With GFN1-xTB (tight binding), we obtain for tetragonal RuCu8 [No. 139] (external pressure of 12 GPa) a lowest optical-branch frequency at the BZ center (negative for an imaginary mode) of 114.6 cm-1. With PBEsol, we obtain for hexagonal Hf2Zr3MoN6 [No. 189] an electronic DOS in a window of about ±0.4 eV centered on the Fermi energy of 0.368 states/eV per atom, an isotropic shear modulus μ (Hill approximation) of 153.1 GPa, a polycrystalline Young's modulus (Hill) of 388.5 GPa, a single-crystal elastic constant C11 of 512.7 GPa, a single-crystal elastic constant C12 of 156.1 GPa and a single-crystal elastic constant C13 of 156.0 GPa.